r2SCAN predicts that In substituting for Zn in BaLa2ZnS5 (I4/mcm) (1 in 4) has a lattice constant a of 8.021 Å, a lattice constant c of 13.83 Å, a mean distance from the doped site to its 4 nearest neighbours of 2.401 Å and a change in volume per atom of 1.419 %.

r2SCAN gives Nb substituting for V in VMnCoSi (F-43m) (1 in 8) (remark: doubtful) a lattice constant a of 5.652 Å, a mean distance from the doped site to its 8 nearest neighbours of 2.494 Å and a change in volume per atom of 1.535 %.

PBEsol gives a slab model of the (001) surface of La$_{2}$SnO (film thickness ~9 Å, plane indexed on the ordered lattice) a lattice constant a of 4.714 Å, a mean distance to the nearest neighbour of 2.588 Å and a height between the outermost atoms of 6.121 Å.

r2SCAN predicts that Mg4Ag5Bi (P4/mmm) has a lattice constant a of 3.385 Å, a lattice constant c of 16.91 Å, a density of 7.249 g/cm³, a mean distance to the nearest neighbour of 2.893 Å and a shortest distance between two atoms of 2.847 Å.

r2SCAN predicts that Na substituting for Ca in Sr2CaAu (Cmcm) (1 in 6) has a lattice constant a of 4.239 Å, a lattice constant b of 13.94 Å, a lattice constant c of 10.39 Å, a mean distance from the doped site to its 2 nearest neighbours of 3.082 Å and a change in volume per atom of -0.743 %.

r2SCAN gives trigonal Ti$_{6}$Pb$_{2}$O (P-3m1) a lattice constant a of 5.977 Å and a lattice constant c of 4.809 Å.

r2SCAN gives monoclinic In$_{2}$GaSb$_{3}$ (Cm) a lattice constant a of 7.860 Å, a lattice constant b of 13.60 Å and a lattice constant c of 4.535 Å.

r2SCAN predicts that a N$_{O}$ center (site 5 of 6) in monoclinic CdZn$_{5}$O$_{6}$ (Cm) (dopant: N, 16.7%) has a lattice constant a of 17.17 Å, a lattice constant b of 3.221 Å, a lattice constant c of 5.709 Å, a mean distance from the doped site to its 4 nearest neighbours of 1.946 Å and a change in volume per atom of -0.261 %.

HSE06 gives a S$_{Cl}$ center in tetragonal LiAgCl$_{2}$ (P-4m2) (1/16 substitution) a lattice constant a of 4.009 Å, a lattice constant c of 5.881 Å, a mean distance from the doped site to its 4 nearest neighbours of 2.406 Å and a change in volume per atom of -1.352 %.

r2SCAN predicts that orthorhombic RuNi$_{3}$Al$_{4}$ (Cmmm) has a lattice constant a of 5.683 Å, a lattice constant b of 8.300 Å and a lattice constant c of 4.131 Å.

r2SCAN gives a Zr$_{Hf}$ center in monoclinic Hf$_{2}$Ni$_{3}$Cu$_{4}$ (C2/m) (1/8 substitution) a lattice constant a of 4.740 Å, a lattice constant b of 8.171 Å, a lattice constant c of 6.291 Å, a mean distance from the doped site to its 15 nearest neighbours of 2.833 Å and a change in volume per atom of 0.210 %.

r2SCAN predicts that an In$_{Ga}$ center (site 2 of 3) in tetragonal La$_{2}$Rh$_{3}$CuGa$_{4}$ (P-4m2) (1/16 substitution) has a lattice constant a of 4.316 Å, a lattice constant c of 10.17 Å, a mean distance from the doped site to its 4 nearest neighbours of 2.671 Å and a change in volume per atom of 0.914 %.

r2SCAN+D3(BJ) gives monoclinic ZrPt$_{2}$S$_{2}$Se$_{4}$ (Cm) a lattice constant a of 18.36 Å, a lattice constant b of 3.681 Å, a lattice constant c of 5.824 Å and a β of the conventional cell of 91.19 °.

r2SCAN gives LaY4P5 (Immm) a lattice constant a of 4.070 Å, a lattice constant b of 5.774 Å, a lattice constant c of 20.39 Å, a density of 4.502 g/cm³, a mean distance to the nearest neighbour of 2.851 Å and a shortest distance between two atoms of 2.836 Å.

r2SCAN gives an In$_{Al}$ center (6-fold site) in trigonal Pt$_{2}$Al$_{3}$ (P-3m1) (1/27 substitution) a lattice constant a of 4.234 Å, a lattice constant c of 5.189 Å, a mean distance from the doped site to its 6 nearest neighbours of 2.684 Å and a change in volume per atom of 1.190 %.

HSE06 gives Sn substituting for Si in Ge3Si (Pmmn) (25% Sn) a lattice constant a of 4.024 Å, a lattice constant b of 8.054 Å, a lattice constant c of 5.677 Å, a mean distance from the doped site to its 4 nearest neighbours of 2.586 Å and a change in volume per atom of 3.874 %.

HSE06 predicts that orthorhombic Bi$_{2}$O$_{3}$ (bismuth oxide) (Pbcn) has a lattice constant a of 12.04 Å, a lattice constant b of 5.556 Å, a lattice constant c of 5.537 Å, a density of 8.356 g/cm³, a mean distance to the nearest neighbour of 2.111 Å and a shortest distance between two atoms of 2.072 Å. In experiments on Bi2O3 (phase not stated), the density is 9.044 g/cm³ (from fused basic nitrate).

HSE06 predicts that a sheet of Bi2SSe2 has a lattice constant a of 4.105 Å and a height between the outermost atoms of 6.833 Å.

r2SCAN predicts that a Mn$_{Ti}$ center in tetragonal MgTi$_{2}$O$_{4}$ (I4$_{1}$/amd) (1/8 substitution) has a lattice constant a of 6.022 Å, a lattice constant c of 8.498 Å, a mean distance from the doped site to its 6 nearest neighbours of 2.152 Å and a change in volume per atom of 0.938 %.

r2SCAN predicts that a Ge$_{As}$ center (next to 1 Ga and 3 In) in triclinic In$_{5}$GaN$_{4}$As$_{2}$ (P1) (1/4 substitution) has a lattice constant a of 3.628 Å, a lattice constant b of 6.174 Å, a lattice constant c of 10.04 Å, a mean distance from the doped site to its 4 nearest neighbours of 2.512 Å and a change in volume per atom of -0.291 %.

r2SCAN gives a Nb$_{Lu}$ center in M'-lutetium tantalate (P2/c) (1/4 substitution) a lattice constant a of 4.957 Å, a lattice constant b of 5.761 Å, a lattice constant c of 5.224 Å, a mean distance from the doped site to its 8 nearest neighbours of 2.425 Å and a change in volume per atom of 3.913 %.

r2SCAN gives a Se$_{As}$ center in enargite (Cu$_{3}$AsS$_{4}$) (1/4 substitution) a lattice constant a of 7.407 Å, a lattice constant b of 6.416 Å, a lattice constant c of 6.161 Å, a mean distance from the doped site to its 4 nearest neighbours of 2.431 Å and a change in volume per atom of 1.132 %.

r2SCAN gives tetragonal W$_{2}$Mo$_{5}$ (I4/mmm) a lattice constant a of 3.156 Å, a lattice constant c of 22.09 Å, a density of 12.79 g/cm³, a mean distance to the nearest neighbour of 2.732 Å and a shortest distance between two atoms of 2.730 Å.

r2SCAN+D3(BJ) predicts that Se substituting for Cl in RhTe6Cl3 (R-3c) (1 in 12) has a lattice constant a of 14.38 Å, a lattice constant c of 9.755 Å, a mean distance from the doped site to its 2 nearest neighbours of 2.641 Å and a change in volume per atom of -0.202 %.